First-principles data

Within PBEsol line-up and work functions (HSE06 valence edge cancels), the Ag/3-layer BeTe/GaP(110) stack is found to have a pinning slope S of 0.33.

Within PBEsol line-up and work functions (HSE06 valence edge cancels), Ti on 2-plane AlP on GaP(110) is found to have a pinning slope S of 0.12.